formula, symmetry, theory, result
Ag6Ga3Al2, R-3m, r2SCAN, maximum ρλ over the transport axes 15.1 ×10⁻¹⁶ Ω m²
YIrSn3, I4mm, r2SCAN, maximum ρλ over the transport axes 34.0 ×10⁻¹⁶ Ω m²
Y3Pt, Pnma, r2SCAN, maximum ρλ over the transport axes 36.1 ×10⁻¹⁶ Ω m²; current spin polarization -2 %
Sc6InAs2Te3, C2/m, r2SCAN, maximum ρλ over the transport axes 42.7 ×10⁻¹⁶ Ω m²
RuIr2, I4/mmm, r2SCAN, maximum ρλ over the transport axes 6.29 ×10⁻¹⁶ Ω m²
La4Ni2Ag3, P2/m, r2SCAN, maximum ρλ over the transport axes 25.1 ×10⁻¹⁶ Ω m²
ScZr2Ru2, Cmcm, r2SCAN, maximum ρλ over the transport axes 48.1 ×10⁻¹⁶ Ω m²
ScAu4ZnAl2, R-3m, r2SCAN, maximum ρλ over the transport axes 12.2 ×10⁻¹⁶ Ω m²
CrSn2O5, P-1, r2SCAN+U, maximum ρλ over the transport axes 211 ×10⁻¹⁶ Ω m²
Ca2Cu4AlSi3, P-4m2, r2SCAN, maximum ρλ over the transport axes 13.5 ×10⁻¹⁶ Ω m²
Mg3Rh5Si2, P4/mbm, r2SCAN, maximum ρλ over the transport axes 37.6 ×10⁻¹⁶ Ω m²
ScZr4Cu, P4/mmm, r2SCAN, maximum ρλ over the transport axes 50.5 ×10⁻¹⁶ Ω m²
HfMn6Si6, P6/mmm, r2SCAN, maximum ρλ over the transport axes 49.8 ×10⁻¹⁶ Ω m²
CaRh3B2, P6/mmm, r2SCAN, maximum ρλ over the transport axes 27.7 ×10⁻¹⁶ Ω m²
CaSb2 (calcium diantimonide), Cmcm, r2SCAN+rVV10, maximum ρλ over the transport axes 103 ×10⁻¹⁶ Ω m²
SrScIn2, P4/mmm, r2SCAN, maximum ρλ over the transport axes 35.0 ×10⁻¹⁶ Ω m²